{"compound": "bare TiN(100)", "system": "surface Ti atom (bonded to 5 N, and to Cl of the adsorbate; 0.1 Å above the adsorbate-free surface's top heavy atom; one of 2 alike) beside the adsorbed product of the step MoO2Cl* → MoO2* + Cl* (earlier: MoO2Cl2 dissociates at its bond to Cl), coverage 0.86 per nm²", "method": "r2SCAN on r2SCAN+rVV10 geometries", "remark": "the product may have lower forms", "Bader charge of Ti (ground state) [e]": 1.94, "Bader charge of Ti (with the core hole, counting its charge) [e]": 1.57}